Formula & Symmetry & Theory & Result \\
\hline
hexagonal thallium(I) selenite (Tl₂SeO₃) & P6₃, #173 & r2SCAN+rVV10 & density 7.42 g/cm^3; atomization energy per atom 3.55 eV/atom \\
tetragonal indium gallium sulfide InGaS₂ & I4/mcm, #140 & DFT-HSE06 & computed electronic band gap 0.43 eV \\